Calculations on Fe2RhPt (P4/mmm) with r2SCAN yield a Vzz(Pt) of 8.05 ×10²¹ V/m² and an EFG asymmetry (Pt) of 0.00.
Calculations on Ga4AuSe7 (Pmn21) with r2SCAN+rVV10 yield a Vzz(Au) of 34.7 ×10²¹ V/m², an EFG asymmetry (Au) of 0.67, an Au NQCC (absolute value) of 459 MHz and a position of the highest-frequency peak in the gold NQR spectrum of 246 MHz.